CH3(a) → CH2(a) + H(a) on the Ru(10-11) facet by r2SCAN+rVV10//rev-vdW-DF2 (remark: not checked against measurements) → reaction energy E_rxn, non-interacting separate adsorbates -0.34 eV
the reaction AlF3* → AlF2* + F* on Mo(111) by rev-vdW-DF2 (remark: this method puts whole depositions too far uphill) → reaction energy E_rxn, non-interacting separate adsorbates 0.57 eV
amorphous SiO2 with 4.1 OH per nm², carrying the product of O-H* + Ru(EtCp)(dmpd) → O-Ru(EtCp)* + Hdmpd, reaction Ru(EtCp)* + H2 → RuH* + EtCpH, 1.45 nm² cell by rev-vdW-DF2//r2SCAN+rVV10 (remark: not checked against measurements; one patch of a glass that a learned potential made; the precursor's own reaction is doubtful; the reference surface isn't in its lowest form; the reference surface relaxed to a lower form; the slab has a lower form) → ΔEr for forming the adsorbed products from the non-interacting reactants -0.02 eV